Compound; Symmetry; System; Method; Remark; Result
aqueous-phase scission of the indium–nitrogen bond in In(OH)2(H2O)-NHIn(OH)2(H2O) (a molecular model for InN) by H3PO4; -; 3 further explicit waters, etchant at 1 mol/L, a path on which the metal first binds the new group; ωB97M-V/SMD//B3LYP-D4; "this method missed its lab check; includes the metal's uptake of water; the metal may hold too few waters; forms with a further bridge, which can be much lower, were left out"; "electronic energy of TS1 (In–O bond formation) relative to the isolated reactants -156.8 kJ/mol; ΔE_el of the intermediate vs. separated reactants (scissile bond intact, new non-aqua ligand on the metal) -196.1 kJ/mol; electronic energy ΔE_el of the second TS (H transfer with rupture of the In–N bond) referenced to the infinitely separated reactants -119.7 kJ/mol; ΔE_el(separated reactants → product complex) -201.5 kJ/mol"
gaseous InMeI2; -; name: diiodo(methyl)indium; G0W0@ωB97X-D3(BJ)//ωB97X-D3(BJ); -; ionization energy of occupied level 1, counted from the highest, degenerate levels grouped 9.5 eV
(101)-oriented alpha-cristobalite SiO2 with 4.9 Q3 Si-OH surface sites per nm²; -; "band of the bend of CH bonded to two C and Hf (mixed with the C-C stretch of CH bonded to two C and Hf; the 4th highest in wavenumber of 6 such; 4 modes per cell) at the reacting site before the step O-Hf(C5H5)2Cl* + H2O → O-Hf(C5H5)2(OH)* + HCl (earlier: HfCp2Cl2 binds at O-H and loses Cl as HCl), 1.6 nm² cell"; r2SCAN+rVV10; such values missed their lab check in r2SCAN+rVV10; "intensity-weighted average harmonic wavenumber 1038 1/cm; harmonic wavenumber ν̃ of the deuterated analogue (D instead of H) 789 1/cm"
B1 PbSe; -; substitutional iron impurity at the lead site (Fe_Pb); r2SCAN+rVV10; -; "number of singly occupied orbitals in the +1 charge state 5; number of singly occupied orbitals in the 0 charge state 4; m_loc(Fe), q = +1, PAW-sphere projection 3.68 Bohr magnetons; m_loc(Fe), q = 0, PAW-sphere projection 3.45 Bohr magnetons"
beta-Ga2O3; C2/m; Cl on O's site next to Fe on Ga's site, charge +1, spin 5/2, on the O site with 3 Ga at a mean 1.91 Å and the Ga site with 6 O at a mean 2.00 Å, about C1 symmetry, nucleus: Fe with 5 O at 1.93 to 2.13 Å and 1 Cl at 2.40 Å, part of the defect and with the most spin; PBEsol on HSE06 geometries; -; Voronoi atomic spin population ρ 4.012 electrons
Ta5N6; P63/mcm; interstitial F, under 1 bar of F2, if no compound forms; r2SCAN+rVV10 on rescaled r2SCAN geometries; "not checked against measurements; the real crystal is probably full of vacancies, unlike this ideal one; beyond the dilute limit, so only a formal value"; "base-10 logarithm of the solid solubility of fluorine at 100 °C in atoms per matrix atom 0.7; base-10 logarithm of the solid solubility of fluorine at 400 °C in atoms per matrix atom -1.7"
amorphous indium gallium zinc oxide with an atomic ratio of In:Ga:Zn = 3:1:2; -; "H atom (neighbours Zn at 1.85 Å (which has 3 O), Zn at 1.88 Å (3 O), In at 2.04 Å (5 O); nearest O at 2.93 and 2.98 Å) at an O vacancy holding one H (charge +1; as H on metal; the missing O was bonded to 1 In and 2 Zn; nearest metals Zn at 1.9 Å, Zn at 2.0 Å, In at 2.1 Å, In at 3.3 Å and Ga at 3.4 Å)"; r2SCAN; "such values missed their lab check, which had only other elements; a learned potential made the glass"; "NQCC C_Q for ²H -0.030 MHz; quadrupolar asymmetry parameter η_Q 0.50"
Rh in place of one Ru atom 0.3 Å below the Ru(10-11) surface; -; -; rev-vdW-DF2; -; "height of the rhodium atom over the uppermost atoms of the pristine surface -0.26 Å; Rh displacement from the ideal lattice site 0.03 Å; distance from the rhodium atom to its nearest ruthenium neighbor 2.63 Å; Bader charge of the rhodium atom -0.23 e; maximum host-atom displacement 0.02 Å"
InAl3As4; P-43m; Na on In's site, an ordered alloy, with the pure elements as reservoirs; r2SCAN with HSE06 band edges; not checked against measurements; "formation energy ΔE_f with the Fermi level at the center of the bandgap 1.71 eV; stable charge state q at midgap E_F -2 e"
gas-phase dissociative ionization e⁻ + Zr(SiH3)(NMe2)3 → Zr(NMe2)3 + SiH3⁺ + 2 e⁻; -; -; PBE0-D3(BJ)//ωB97X-D3(BJ); not checked against measurements; thermochemical threshold E_th(0 K) 11.05 eV
WSi2; I4/mmm; interstitial Be; r2SCAN; "not checked against measurements; may not be converged with the cell's size"; solution energy of Be relative to bulk Be 2.43 eV
bare bixbyite In2O3(111); -; "surface In atom (bonded to 5 O, and to Cl of the adsorbate; 1.3 Å below the adsorbate-free surface's top heavy atom) beside intact adsorbed MoO2Cl2, coverage 0.56 per nm²"; r2SCAN ΔSCF on r2SCAN+rVV10 geometries; "its lab check passed, but had no case like this; at best metastable, as a reacted form is lower"; "In 3d5/2 binding energy shift relative to the substrate peak 0.53 eV; initial-state contribution to the In 3d5/2 core-level shift relative to the substrate peak 0.50 eV; In 3d5/2 final-state shift vs. the substrate line 0.03 eV"
hafnon (HfSiO4); -; complex of a substitutional nitrogen impurity at the oxygen site and a substitutional nitrogen impurity at the oxygen site (N_O–N_O), charge -1, spin 1/2, about C1 symmetry, nucleus: Hf with 7 O at 2.11 to 2.29 Å and 1 N at 2.14 Å, 2.14 Å from the atom with the most spin; DD-PBE0 on HSE06 geometries; "this charge is never the stable one; the isotropic part lacks core polarization"; "¹⁷⁷Hf isotropic hyperfine parameter a_iso -22.1 MHz; ¹⁷⁷Hf anisotropic hyperfine parameter b (A∥ = a + 2b) 1.11 MHz"
HfO2, tetragonal, S.G. P42/nmc, cation sites 3.12% Ba and 6.25% Ta; -; stress-free, one quasi-random Hf29Ta2BaO64 cell; LDA; "the same calculation in r2SCAN+rVV10 missed its lab check; the tetragonal cell is distorted, and is tetragonal only on average"; "mean static dielectric constant at fixed strain 31.1; smallest eigenvalue of the static ε_r tensor at zero strain change 23.5; intermediate principal static dielectric constant at constant strain 34.1; largest principal static dielectric constant at fixed strain 35.7"
amorphous indium gallium zinc oxide with an atomic ratio of In:Ga:Zn = 1:1:2; -; "O atom (bonded to 1 In, 1 Ga and 2 Zn; 3.57 Å from the defect) at an O vacancy (charge +2; the missing O was bonded to 2 In and 2 Zn; nearest metals Zn at 2.3 Å, In at 2.3 Å, In at 2.4 Å, Zn at 2.9 Å and Zn at 3.2 Å)"; LAK on r2SCAN geometries; "such values missed their lab check; a learned potential made the glass; includes a lasting rearrangement of the glass"; ¹⁷O C_Q 4.00 MHz
O vacancy near the interface of a-Al2O3 on ML MoS2; -; 3.8 Å into the amorphous Al2O3 from interface 2, at a site bonded to 3 Al, Fermi level at the VBM of monolayer MoS2, against O2 molecules; HISS; "one site in one model; not checked against measurements"; defect formation energy in charge state 0 6.94 eV
Ta; Im-3m; interstitial S, most stable site, S next to 6 Ta, S taken from S2 gas; PBEsol on rescaled r2SCAN geometries; not checked against measurements; "solution energy E_sol excluding zero-point energy -0.97 eV; energy of solution corrected for zero-point vibrations using r2SCAN frequencies -0.91 eV"
nonpolar o-phase (Pbcn) Hf0.5Zr0.5O2 (011) film with 8 layers of metal ions and vacuum on both sides; -; indexed on a 4.9 × 5.7 × 5.2 Å cell, Hf and Zr in alternate planes, with 2 H2O taken up on each face per 38 Å² cell; r2SCAN+rVV10; "the same calculation in HSE06 missed its lab check; it may have no barrier to the lower form; sensitive to the arrangement of H; only metastable; the k-mesh can miss a band edge"; "IP (bulk VBM, higher-vacuum-level side) 7.34 eV; IP (bulk VBM, lower-vacuum-level side) 7.23 eV"
solid Ti(C5H4tBu)(C5H7N2)Cl2 (C5H7N2 has SMILES Cc1cc(C)[n-]n1); -; molecular crystal, space group P-1, 2 formula units per primitive cell; PBE0-D4//rev-vdW-DF2; the same calculation in rev-vdW-DF2 missed its lab check on differences between like compounds; "ΔE_sub (static, no vibrations) 115.7 kJ/mol; heat of sublimation at 298 K 110.4 kJ/mol; ΔE_disp (D4 part of the static sublimation energy) 115.4 kJ/mol"
InGaZnO4 (amorphous, low density, 5.53 g/cm³); -; "Ga atom (neighbours O at 1.87, 1.92, 1.96 and 2.01 Å; nearest metal Zn at 2.76 Å; 2.02 Å from the defect) with the most spin in its sphere at an O vacancy with one H 2.6 Å away (charge 0; as H on metal; the missing O was bonded to 1 Ga and 3 Zn; the metals nearest to the vacant site are Ga at 2.0 Å, Zn at 2.3 Å, Zn at 2.6 Å, Zn at 2.8 Å and Zn at 3.3 Å)"; r2SCAN; "not checked against measurements; a learned potential made the glass; the structure isn't a minimum in HSE06; it may ionize in a larger cell; this method's Ga and In couplings were 30 to 70% too small in two measured radicals; the isotropic part lacks core polarization; this form is never the stable one in HSE06"; "⁶⁹Ga Fermi-contact hyperfine constant 1396 MHz; ⁶⁹Ga hyperfine tensor principal component with the smallest absolute value 1357 MHz; intermediate-magnitude principal value of the ⁶⁹Ga hyperfine tensor 1359 MHz; gallium-69 principal hyperfine parameter A of largest magnitude 1471 MHz"
an extra Mo atom in amorphous TiSi2O6; -; charge +3, mean over cells' lowest sites; r2SCAN; a learned potential made the glass; "Mo Bader charge 1.99 e; M_tot 3 Bohr magnetons"
a bilayer of GaSe-type Ga2SSe (S-Ga-Ga-Se from the bottom) on SnS2 sliding from AbC AbbA to AbC BccB stacking; -; sites lettered from the bottom, anions in capitals, strained to a common lattice; r2SCAN+rVV10; not checked against measurements; "lattice parameter 3.660 Å; SnS2 layer strain (biaxial) 0.13 %; biaxial strain of the GaSe-type Ga2SSe (S-Ga-Ga-Se from the bottom) layer -0.12 %; magnitude of the electrostatic potential step across a lone GaSe-type Ga2SSe layer on this lattice 0.216 V; change in the electrostatic potential offset (upper vacuum plateau minus lower) 7.2 mV; half the magnitude of the change in 2D out-of-plane polarization on switching 0.032 pC/m"
amorphous SiO2 capped with amorphous Hf0.5Zr0.5O2; -; "O vacancy (charge 0; 5.6 Å into the amorphous Hf0.5Zr0.5O2 from the interface; nearest its centre are Zr at 2.0 Å, Zr at 2.1 Å and O at 2.3 Å) in a stack"; PBEsol on HSE06 geometries; "atoms' shifts narrowly missed their lab check; one small model of the interface; includes a wider rearrangement of the stack"; "initial-state Zr 3d BE with the defect minus that without it, for one atom 2.0 Å from the defect center -0.56 eV; initial-state Zr 3d BE with the defect minus that without it, for one atom 2.1 Å from the defect center -0.47 eV; initial-state O 1s BE with the defect minus that without it, for one atom 2.3 Å from the defect center 0.16 eV; initial-state Zr 3d BE with the defect minus that without it, for one atom 2.3 Å from the defect center -0.14 eV; initial-state O 1s BE with the defect minus that without it, for one atom 2.6 Å from the defect center 0.03 eV; initial-state O 1s core-electron binding energy shift (ΔCEBE) induced by the defect on one atom lying 2.7 Å from its centre, the lower in value of 2 classes at that radius -0.15 eV"
tetragonal rutile SnO2; -; substitutional phosphorus impurity at the oxygen site (P_O), net spin 0 μB at charge +7 and 1 μB at charge +6, in a metastable form at charge +6; HSE06; "it has rearranged away from the named sites; one charge is never the lowest (negative U); an unsure charge correction"; "generalized coordinate change ΔQ, charge states +7/+6 3.20 amu^½ Å; largest atomic displacement between the +7 and +6 charge states 0.17 Å"